Computed values

Sn2Au8Mg [#71] was studied in r²SCAN, where its resistivity times mean free path along worst axis equals 16.8 ×10⁻¹⁶ Ω m².
Within r2SCAN+rVV10, RbKLi2Te2 [P4mm] is found to have an electron mass (in the ab plane) of 0.30 m_e and an electron mass (along c) of 0.25 m_e.
C16H28CuN4O14 [#2] was studied in r2SCAN+rVV10, where its energy above hull equals 133 meV/atom, its cohesive energy equals 4.61 eV/atom and its density equals 1.76 g/cm³.
Within r²SCAN, SnGa6Ag12 [#148] is found to have a states at the Fermi level of 0.28 per eV per atom.
Bi2ZrMg [#123] was studied in r2SCAN+rVV10, where its states at Fermi level with spin-orbit coupling equals 0.40 per eV per atom.
Within r²SCAN, IrWNbTi [#216] is found to have a formation energy of -0.46 eV/atom.
Within HSE, IrNiS4 [#14] is found to have a calculated least direct gap of 0.92 eV.
Ir2CaB2 [#70] was studied in r²SCAN, where its reflectance (450 nm) equals 43 %, its reflectance (550 nm) equals 41 %, its reflectance (633 nm) equals 41 % and its reflectance (650 nm) equals 41 %.